First-principles data

Within r2SCAN+rVV10, bis(1-dimethylamino-2-methyl-2-propoxo)germanium adsorbed on hydroxylated α-Al2O3(0001), with 15.3 bridging OH per nm² (not dissociated, surface concentration 0.73E14 cm-2) (remark: not checked against measurements) is found to have an adsorption energy E_ads (negative = exothermic) of -1.25 eV.
Si2H6 adsorbed on Mo(110) precovered with 10.7 Si per nm² (1.12 nm² cell) was studied in r2SCAN+rVV10//rev-vdW-DF2 (remark: the same calculation in rev-vdW-DF2 missed its lab check on clean surfaces), where its E_ads (negative if bound) equals -0.40 eV.
Within ωB97M-V//r2SCAN+rVV10, Hf(NEt2)4 adsorbed on α-cristobalite SiO2(101) with 2.4 OSiMe3 and 2.4 OH per nm² (coverage 0.61 per nm², intact) (remark: not checked against measurements; one of several forms of this termination) is found to have an adsorption energy E_ads (negative = exothermic) of -1.10 eV.
H₂(ads) on a-HfO₂, OH site density 6.7 /nm² (not dissociated, surface concentration 0.84E14 cm-2) was studied in ωB97M-V//r2SCAN+rVV10 (remark: not checked against measurements; one small patch, and a learned potential made the glass), where its adsorption energy E_ads (negative = exothermic) equals -0.15 eV.
Within optB88-vdW//rev-vdW-DF2, CH₂CHCCH/Ru(101̄5) (remark: the same calculation in rev-vdW-DF2 missed its lab check) is found to have an E_ads (negative if bound) of -3.95 eV and a ΔE_form (ref. CH₄(g) and H₂(g)) of 2.85 eV.
EtCOOH adsorbed on Si(100)-(2×1), with one Cl on each dimer atom (not dissociated, surface concentration 0.85E14 cm-2) was studied in rev-vdW-DF2//r2SCAN+rVV10 (remark: not checked against measurements; at best metastable, as a reacted form is lower in r2SCAN+rVV10), where its adsorption energy E_ads (negative = exothermic) equals -0.26 eV.
Within r2SCAN+rVV10, SiMe3(NMe2) adsorbed on bare TiN(111), ending in Ti (coverage 1.08 per nm², intact) (remark: this method missed its lab check; the slab's magnetism is unchecked; the slab's magnetism is probably much exaggerated; at best metastable, as a reacted form is lower in r2SCAN+rVV10) is found to have an adsorption energy E_ads (negative = exothermic) of -1.13 eV.